When the etch step CH2F2(g) → CH2F (on 1 Si) + F (on 1 Si) (CH2F2 breaking its C-F bond) on clean Si(100)-p(2×2) surface with buckled dimers (1.18 nm² cell) is calculated with r2SCAN+rVV10, the change in the cell's outward dipole (at the transition state, from the surface before the step) is 0.20 e Å, the Hirshfeld charge of the reacting C atom (at the transition state) is 0.17 e, the Hirshfeld charge of the reacting F atom (at the transition state) is -0.08 e and the change in the cell's outward dipole (with the products adsorbed, from the surface before the step) is -0.06 e Å. We ran r2SCAN+rVV10 on the etch step (*NH)(*O)2SiF + HF(g) + NH3(g) → (*NH)(*O)SiF2 + *OH + NH3(g) (HF breaking the Si-O back bond, with NH3 as the proton's relay; NH in place of one of the site's O neighbours) on (101) surface of α-cristobalite SiO2 with a single-silanol density of 4.9 nm⁻² (1.63 nm² cell) and found that its change in the cell's outward dipole (after the step, with any gaseous product gone, from the surface before the step) is -0.03 e Å.